DFT results

| crystal | space group | functional | result |
|---|---|---|---|
| U2PdSb4 | P-4m2 | r2SCAN+rVV10 | magnetic moment per atom 0.00 μB/atom |
| BeCl2 | P21/c | r2SCAN+rVV10 | magnetic moment per atom 0.00 μB/atom |
| PSF3 | P21/c, no. 14 | r2SCAN+D4 | cell volume per atom 18.1 Å^3/atom |
| KAg2BS3 | Pmmn | r2SCAN+rVV10 | magnetic moment per atom 0.00 μB/atom |
| Pb2CdWO6 | Pc | r2SCAN | magnetic moment per atom 0.00 μB/atom |
| Cs5S2Cl | Pna21, no. 33 | r2SCAN+rVV10 | cell volume per atom 39.6 Å^3/atom |
| CsNa5As2 | Immm | HSE06 | theoretical minimum direct band gap 0.47 eV |
| TiMnB | P-62m, no. 189 | r2SCAN | largest atomic magnetic moment 2.08 μB; μ_0M_s 0.59 T; Fermi-level spin polarization magnitude 9 %; energy change from FM to the most stable non-FM ordering 84 meV per magnetic atom |